{"formula": "GaWMoO6", "sg": "Pc, monoclinic", "xc": "r²SCAN+U", "average QTAIM atomic volume of Ga [Å3]": 7.0, "average QTAIM atomic volume of W [Å3]": 9.8, "average QTAIM atomic volume of Mo [Å3]": 10.5, "average QTAIM atomic volume of O [Å3]": 11.9}
{"formula": "Ta4SiC2As", "sg": "P-6m2, hexagonal", "xc": "r²SCAN", "EFG tensor eigenvalue V_zz for Si [×10²¹ V/m²]": -3.60, "asymmetry parameter η of the Si EFG tensor": 0.00, "EFG tensor eigenvalue V_zz for C [×10²¹ V/m²]": 0.10, "asymmetry parameter η of the C EFG tensor": 0.00, "EFG tensor eigenvalue V_zz for As [×10²¹ V/m²]": -1.04, "asymmetry parameter η of the As EFG tensor": 0.00}
{"formula": "Ni2Pd8Ag", "sg": "C2/m, monoclinic", "xc": "r²SCAN", "average QTAIM atomic volume of Ni [Å3]": 11.0, "average QTAIM atomic volume of Pd [Å3]": 15.4, "average QTAIM atomic volume of Ag [Å3]": 14.9}
{"formula": "CaB2C2", "sg": "I4/mcm", "xc": "r²SCAN + SOC", "spin splitting of the valence band [meV]": 0.00, "valence-band spin-splitting coefficient α [eV Å]": 0.00, "energy separation of the spin-split conduction bands [meV]": 0.00, "k-linear conduction-band spin-splitting coefficient [eV Å]": 0.00}